hexagonal La2O2S [P-3m1], (11-20) surface, 4.0 Å film | DFT-PBEsol | electron affinity 1.76 eV
SnGe9 [Cm], B substituting for Ge (site 4 of 5), 1 in 27 | DFT-PBEsol | density of states within about 0.4 eV of the Fermi level 0.127 states/eV per atom
Cs5HF4 [No. 87], (110) face, 13.4 Å thin film | optPBE-vdW | ionization potential 3.34 eV
ZrTi5 [No. 189] | DFT (LDA) (remark: doubtful: it includes the strain energy of another functional's geometry) | formation energy 0.06 eV per atom
PdTe, (11-20) film, about 10 Å thick | DFT-PBEsol | density of states within about 0.2 eV of the Fermi level 0.585 states/eV per atom
La2GaTe [R-3m], (11-20) surface, 10.8 Å film | DFT-r2SCAN | surface energy 0.87 J/m²
ZrRuSi [No. 11] | DFT-r2SCAN | density of states within about 0.4 eV of the Fermi level 0.485 states/eV per atom
Ba3Ti2MnO9 [P-3m1] | DFT-PBEsol | mean electron effective mass 0.61 electron masses
Ta3W2C5 [No. 71], (001) face, 15.5 Å thin film | BEEF-vdW | work function 4.82 eV
Zr2In [No. 12], (001) face, 20.7 Å thin film | r2SCAN+rVV10 | surface energy 1.74 J/m²
LiNbO3-type MgTiO3 [R3c] | rigid-ion Morse (force field) | shear modulus (Hill average) 103.7 GPa | Young's modulus (Hill average) 264.3 GPa | elastic constant C11 344.7 GPa | elastic constant C12 127.0 GPa | elastic constant C13 119.3 GPa | elastic constant C33 333.1 GPa
MgZn2S3 [Cmc21], (100) surface, 5.8 Å film | PBEsol+U (remark: doubtful: it includes the strain energy of another functional's geometry) | surface energy 0.50 J/m²
BaIr2Sn2 [P4/nmm], (100) surface, 4.5 Å film | optB88-vdW (remark: doubtful: it includes the strain energy of another functional's geometry) | surface energy 0.71 J/m²
FeRh4Si2 [No. 166], (10-11) face, 3.5 Å thin film | vdW-DF-C09 | density of states within about 0.2 eV of the Fermi level 0.766 states/eV per atom | largest spin moment on one atom 3.086 μB
BaCu2Ga5 [No. 71], (010) face, 7.1 Å thin film | HSE12s (remark: doubtful: it includes the strain energy of another functional's geometry) | surface energy 0.90 J/m²
CsFeF4 [Pbcm], Ba substituting for Cs, 1 in 4 | DFT-PBEsol (remark: not the ground state) | net spin moment of the cell 19 μB | largest spin moment on one atom 3.890 μB
Nb13Au3 [No. 47], neutral Au-on-Nb antisite (site 3 of 6), simulation box of 32 atoms | r2SCAN+rVV10 | density of states within about 0.4 eV of the Fermi level 0.948 states/eV per atom
Ta2Nb2C3 [No. 166], (10-11) face, 10.7 Å thin film | r2SCAN+SOC (remark: doubtful: the cells may differ in a second way, such as a distortion that only some of them made, so their differences needn't come from the stated change) | density of states within about 0.2 eV of the Fermi level 0.380 states/eV per atom
magnesium selenide (MgSe) [No. 136], Bi substitutional on Se, sublattice concentration 1/16 | DFT-r2SCAN | net spin moment of the cell 1 μB | largest spin moment on one atom 0.337 μB
BaIrGa2 [No. 194], Pb substitutional on Ga, sublattice concentration 1/16 | DFT-HSE06 | density of states within about 0.4 eV of the Fermi level 0.479 states/eV per atom
BaCa [R-3m], neutral N interstitial, 32-atom cell | DFT-HSE06 | density of states within about 0.4 eV of the Fermi level 1.115 states/eV per atom
Ti4InGa [C2/m], (110) surface, 11.4 Å film | DFT-r2SCAN | mean distance to the nearest neighbour 2.719 Å | distance between the film's outermost nuclei 10.26 Å | shortest distance between two atoms 2.609 Å
LaFeSn3 [No. 107] | DFT-PBEsol | lowest optical phonon at the zone centre (negative if imaginary) 77.69 cm⁻¹
CsLiSeO4 [No. 216], (110) face, 5.8 Å thin film | DFT-PBEsol | ionization potential 5.77 eV
Be2Hf [No. 191], Ti substitutional on Hf, sublattice concentration 1/12 | r2SCAN+SOC (remark: doubtful: it includes the strain energy of another functional's geometry) | substitution energy 0.25 eV
CrAsTe [No. 198] | PET-OMat-S (machine-learned potential) | volume 21.8 Å³ per atom
Sc4SbTe3 [No. 12], I substitutional on Te (site 1 of 2), sublattice concentration 1/18 | MS-B86bl | substitution energy 1.39 eV
RhGe [Pnma], (001) surface, 6.5 Å film | DFT-PBEsol | mean distance to the nearest neighbour 2.436 Å | distance between the film's outermost nuclei 5.457 Å | shortest distance between two atoms 2.429 Å
Mn4CoTe6 [No. 148] | DFT-r2SCAN (remark: doubtful) | bulk modulus 53 GPa
Cs2In2As2O [No. 12], (010) face, 10.8 Å thin film | HSE12 | calculated band gap 1.70 eV
ScSb5Se6Te3 [No. 8], sheet, 2L | HISS (remark: doubtful) | ionization potential 4.30 eV
La2FeGaC [No. 123] | DFT-r2SCAN | transverse speed of sound in a polycrystal 2.371 km/s | elastic Debye temperature 280.1 K